First-principles data

DFT-r2SCAN gives a neutral interstitial N atom in ordered Sc2AsSe0.5S0.5 [P2/m] (supercell of 32 atoms) a maximum change in position of a host atom of 0.466 Å.
DFT-HSE06 predicts that a neutral interstitial He atom in RbGeO6I [P312] (supercell of 27 atoms) has a maximum change in position of a host atom of 0.036 Å.
DFT-r2SCAN gives a neutral vacancy on the As sublattice in AlB2P2As [Cmc21] (supercell of 72 atoms) a maximum change in position of a host atom of 2.364 Å.
DFT-r2SCAN gives a neutral Cu interstitial in Pb2CdSnSe4 [R-3m] (32-atom cell) a maximum change in position of a host atom of 0.272 Å.
DFT-r2SCAN predicts that a neutral vacancy on the O sublattice (site 3 of 4) in sodium titanium oxide (Na4TiO4) [P-1] (supercell of 36 atoms) has a maximum change in position of a host atom of 0.166 Å.
DFT-r2SCAN predicts that a neutral interstitial H atom in titanium bismuth nitride (Ti6Bi2N) [P-3m1] (supercell of 27 atoms) has a maximum change in position of a host atom of 0.030 Å.
DFT-r2SCAN predicts that the neutral La self-interstitial in cesium lanthanum lead fluoride (CsLaPbF6) [P3] (supercell of 27 atoms) has a maximum change in position of a host atom of 2.654 Å.
DFT-HSE06 gives a neutral interstitial H atom in Zn3STe2 [P63mc] (supercell of 36 atoms) a maximum change in position of a host atom of 0.552 Å.
DFT-PBEsol predicts that a neutral vacancy on the O sublattice (4-fold site) in Li2SiO3 [Cmc21] (supercell of 36 atoms) has a maximum change in position of a host atom of 0.269 Å.
DFT-r2SCAN predicts that a neutral interstitial B atom in intermetallic Co3Pd [P4/mmm] (supercell of 32 atoms) has a maximum change in position of a host atom of 0.245 Å.
DFT-r2SCAN predicts that a neutral H interstitial in RbCrCl3 [C2/c] (40-atom cell) (remark: not the ground state) has a maximum change in position of a host atom of 0.853 Å.
DFT-r2SCAN predicts that a neutral interstitial H atom in Zr4C3P [P63/mmc] (supercell of 48 atoms) has a maximum change in position of a host atom of 0.051 Å.
DFT-r2SCAN predicts that a neutral F interstitial in In3Ga2As4Sb [Cm] (30-atom cell) has a maximum change in position of a host atom of 0.080 Å.
DFT-r2SCAN gives the neutral F self-interstitial in cubic perovskite CsVF3 (supercell of 30 atoms) a maximum change in position of a host atom of 1.054 Å.
DFT-r2SCAN gives the neutral O self-interstitial in barium titanium tin oxide (Ba3Ti2SnO9) [Cmm2] (supercell of 30 atoms) a maximum change in position of a host atom of 0.698 Å.
DFT-r2SCAN predicts that a neutral vacancy on the Mo sublattice (site 1 of 2) in tantalum molybdenum chromium nitride (Ta3Mo2Cr3N4) [P4mm] (supercell of 48 atoms) (remark: doubtful) has a maximum change in position of a host atom of 0.056 Å.
DFT-r2SCAN gives a neutral N interstitial in RhBi4 [C2/m] (30-atom cell) a maximum change in position of a host atom of 0.378 Å.
DFT-PBEsol gives a neutral interstitial H atom in intermetallic Au8In [C2/m] (supercell of 27 atoms) a maximum change in position of a host atom of 0.120 Å.
DFT-r2SCAN gives the neutral O self-interstitial in ordered Ge0.5Si0.5O2 [P-421m] (supercell of 24 atoms) a maximum change in position of a host atom of 0.700 Å.
DFT-r2SCAN predicts that a neutral Sn interstitial in TiTaSn4 [I4/mcm] (24-atom cell) has a maximum change in position of a host atom of 1.217 Å.
DFT-r2SCAN gives the neutral Y self-interstitial in magnesium yttrium sulfide (MgY2S3) [P-3m1] (supercell of 24 atoms) a maximum change in position of a host atom of 2.075 Å.
DFT-r2SCAN gives a neutral interstitial H atom in niobium tungsten iridium oxide (NbWIrO9) [P3] (supercell of 36 atoms) a maximum change in position of a host atom of 0.310 Å.
DFT-r2SCAN predicts that a neutral interstitial H atom in yttrium thallium gallium iodide (YTl2GaI6) [R3] (supercell of 30 atoms) has a maximum change in position of a host atom of 2.034 Å.
DFT-r2SCAN predicts that the neutral La self-interstitial in barium lanthanum telluride (BaLaTe2) [P63/mmc] (supercell of 32 atoms) has a maximum change in position of a host atom of 0.533 Å.